{"compound": "MnCoRh₄Ga₂", "space_group": "P4/mmm", "method": "DFT (r2SCAN)", "optical dielectric constant (real part, 633 nm)": 3.6, "ε2 at 633 nm": 26}
{"compound": "La₃IrPd", "space_group": "C2/m", "method": "DFT (r2SCAN)", "La 5d contribution to N(EF) in states per eV per La atom": 0.87, "La 4f contribution to N(EF) in states per eV per La atom": 0.086, "Ir 5d contribution to N(EF) in states per eV per Ir atom": 0.12, "Pd 4d contribution to N(EF) in states per eV per Pd atom": 0.096}
{"compound": "In₃AlAs₄", "space_group": "P4̄3m", "method": "r2SCAN+rVV10", "C11 [GPa]": 91.9, "C12 [GPa]": 50.5, "C44 [GPa]": 42.3}
{"compound": "C₁₀H₂₈ClN₅O₁₁S", "space_group": "C2", "method": "r2SCAN+rVV10", "N 2p orbital occupancy per atom": 3.5, "barycentre of the filled part of the N 2p band referenced to the valence band edge Ev [eV]": -7.20, "S 3p orbital occupancy per atom": 1.2, "barycentre of the filled part of the S 3p band referenced to the valence band edge Ev [eV]": -5.89, "Cl 3p orbital occupancy per atom": 5.7, "barycentre of the filled part of the Cl 3p band referenced to the valence band edge Ev [eV]": -0.61}
{"compound": "Fr₃MoCl₆", "space_group": "P3̄1c", "method": "r2SCAN+U+rVV10", "average volume per atom [Å³/atom]": 41.1}
{"compound": "NiIr₃", "space_group": "Cmmm", "method": "DFT (r2SCAN)", "average volume per atom [Å³/atom]": 13.6}
{"compound": "Ba₃TiMo₂O₉", "space_group": "C2", "method": "r2SCAN+U", "electron effective mass [m_0]": 4.40}
{"compound": "Zr₂NiAu₃Al₂", "space_group": "P3m1", "method": "DFT (r2SCAN)", "Zr 4d contribution to N(EF) in states per eV per Zr atom": 0.81, "Ni 3d contribution to N(EF) in states per eV per Ni atom": 0.54, "Au 5d contribution to N(EF) in states per eV per Au atom": 0.12, "Al 3p contribution to N(EF) in states per eV per Al atom": 0.34}
{"compound": "CaTa₂Ru₃", "space_group": "P4/mmm", "method": "DFT (r2SCAN)", "electronic density of states N(EF) with SO coupling [per eV per atom]": 0.27, "E_coh with spin-orbit coupling [eV/atom]": 6.25}
{"compound": "Sr3Fe2ScO9", "space_group": "P-3m1", "method": "r2SCAN+U", "modulus of elasticity in shear [GPa]": 88.1, "modulus of elasticity [GPa]": 221, "Poisson ratio (ν)": 0.26, "D_calc [g/cm^3]": 5.26, "incompressibility K [GPa]": 152, "elastic anisotropy (universal index)": 0.07}
{"compound": "V₃Cr₂Mn", "space_group": "P4/mmm", "method": "DFT (r2SCAN)", "average spin moment per Cr atom including induced moments [Bohr magnetons]": 1.87, "average spin moment per Mn atom including induced moments [Bohr magnetons]": 2.11}
{"compound": "DyNi₄Au", "space_group": "F4̄3m", "method": "DFT (r2SCAN)", "incompressibility [GPa]": 163}